First-principles data

With r2SCAN meta-GGA, we obtain for the (100) surface of stishovite (SiO2) (P42/mnm, No. 136) an IP of 8.92 eV. As measured, SiO2 (amorphous) has an ionisation energy of 9.4 eV.
With r2SCAN+rVV10, we obtain for the (100) surface of B1 SrTe an IP of 4.73 eV.